Computed values

In2AsSb (Pmc21), (110) surface, 11.6 Å film | PET-OMAD-S+D3(BJ) (machine-learned potential) | surface energy 0.63 J/m2
(010) MgSn5Te6 surface (C2/m), 6.6 Å thick layer | GGA-PBEsol (remark: doubtful) | work function 4.46 eV
(11-20) Sc2SeS surface (P63/mmc), 7.3 Å thick layer | HSE06 | calculated band gap 0.00 eV
Ba2Ag3GaAl4 (C222), Ca atom occupying a Ba lattice site (CaBa), sublattice concentration 1/6 | BEEF-vdW (remark: doubtful: it includes the strain energy of another functional's geometry) | substitution energy 0.13 eV
In3GaAsSb3 (R3m), Si atom occupying an In lattice site (SiIn) (next to 3 As and 1 Sb), sublattice concentration 1/12 | r²SCAN | lattice constant a 4.484 Å | lattice constant c 43.61 Å | mean distance from the doped site to its 4 nearest neighbours 2.545 Å | change in volume per atom -0.962 %
24R-SiC, Cu atom occupying a Si lattice site (CuSi) (site 5 of 8), 3.12% Cu doping | BEEF-vdW (remark: doubtful: the moment doesn't fit the electron count, so bands are partly filled on this k-mesh) | net spin moment of the cell 1.625 μB | largest spin moment on one atom 0.344 μB
LaYRu2Zn (Cm), Hf atom occupying an Y lattice site (HfY), sublattice concentration 1/6 | GGA-PBEsol | substitution energy 0.15 eV
Ba4LaRu3O12 (C2/m), Fe atom occupying a Ru lattice site (FeRu) (site 1 of 2), sublattice concentration 1/6 | HSE06 (remark: doubtful: it includes the strain energy of another functional's geometry) | substitution energy -0.93 eV
Zr3WN6 (Cmc21), neutral vacancy on the N sublattice (VN) (site 3 of 4), 40-atom supercell, elemental reference states | MACE-MPA-0 (machine-learned potential) | formation energy 1.47 eV
(100) InMnF3 surface (Ama2), 4.1 Å thick layer | HSE06 (remark: not the ground state) | electron affinity 2.29 eV
TiSn4S5Se5, neutral Se vacancy (site 4 of 5) in a sheet, 30-atom cell, from the pure elements | r²SCAN | formation energy 1.42 eV
Ta2CSb2 (R-3m), Nb atom occupying a Ta lattice site (NbTa), sublattice concentration 1/14 | r²SCAN+D3(BJ) | substitution energy -0.17 eV
PdNiGeSi (Pmc21) | PET-OMat-S (machine-learned potential) | shear modulus (Hill average) 54.47 GPa | Young's modulus (Hill average) 144.6 GPa | Poisson's ratio (Hill average) 0.328 | longitudinal speed of sound in a polycrystal 5.252 km/s | transverse speed of sound in a polycrystal 2.659 km/s | elastic Debye temperature 365.4 K
Be2Hg8Se6Te3S (C2) | r²SCAN | formation energy -0.27 eV/atom
(100) CdZn3O4 surface (I-42m), 4.7 Å thick layer | r²SCAN | surface energy 2.01 J/m2
Ca2Pd4Ge3Si (C222), Hf atom occupying a Ca lattice site (HfCa), sublattice concentration 1/6 | r²SCAN (remark: doubtful) | substitution energy 1.45 eV
Ba5Ga (P4/mmm) | rVV10 | volume 50.8 Å³/atom
Nb3Se5 (P1), S atom occupying a Se lattice site (SSe) (site 4 of 10), sublattice concentration 1/30 | r²SCAN | calculated gap between filled and empty levels 0.000 eV
PuOsB4 (Cmmm), (010) surface, 4.7 Å film | r²SCAN (remark: not the ground state) | work function 2.95 eV
KSO4 (P-1) | mBJ | calculated widest gap near the Fermi level 6.292 eV | calculated gap between filled and empty levels 6.292 eV
(110) Zr3Te surface (P4/mmm), 10.5 Å thick layer | SevenNet-0 (machine-learned potential) | surface energy 0.93 J/m2
(11-20) BaSbAs surface (P3m1), 9.6 Å thick layer | rev-vdW-DF2 (remark: doubtful: it includes the strain energy of another functional's geometry) | surface energy 0.46 J/m2
Y4MnRe5Ni2Si8 (I-42m) | r²SCAN | density of states within about 0.4 eV of the Fermi level 0.562 states/eV per atom | spin polarisation near the Fermi level -4.29 % | largest spin moment on one atom 3.172 μB | energy of mixing from Y2Mn3NiSi4 and Y2Re3NiSi4 in the P-4m2 structure -11.22 meV/atom
MnRhTe (F-43m) | PBEsol+DMFT | largest lasting moment of a d shell in the paramagnet 3.892 μB | largest instantaneous moment of a d shell 3.992 μB
Ge2Si3 (Imma), Ga atom occupying a Si lattice site (GaSi) (site 1 of 3), 8.33% Ga doping | HSE06 | calculated widest gap near the Fermi level 0.616 eV | calculated gap between filled and empty levels 0.000 eV
Cs2Sb (Pnma), neutral Sb vacancy (11-fold site), 48-atom cell | LDA (remark: doubtful) | net spin moment of the cell 0.000 μB
(110) Ba2Mg3Pt2 surface (C2/m), 4.0 Å thick layer | GGA-PBEsol | density of states within about 0.2 eV of the Fermi level 0.579 states/eV per atom
PtNi3GeSi3 (R3), neutral Pt vacancy, 32-atom cell, from the pure elements | GGA-PBEsol | formation energy 0.98 eV
zinc-blende InAs (F-43m) | HSE06 | calculated widest gap near the Fermi level 0.519 eV | calculated gap between filled and empty levels 0.519 eV [experimental value: band gap 0.36 eV (cubic, 300 K)]
CsH4AlO2F4 (C2/c), neutral Al self-interstitial (Al_{i}), 24-atom supercell, elemental reference states | r²SCAN+D3(BJ)-ATM | formation energy 1.71 eV
RhPt4 (I4/m) | SevenNet-l3i5 (machine-learned potential) (remark: without LO-TO splitting) | highest zone-center phonon 145 cm-1
ZrCo4Au (F-43m), Ir atom occupying a Co lattice site (IrCo), sublattice concentration 1/16 | PET-OMat-S (machine-learned potential) | substitution energy -0.16 eV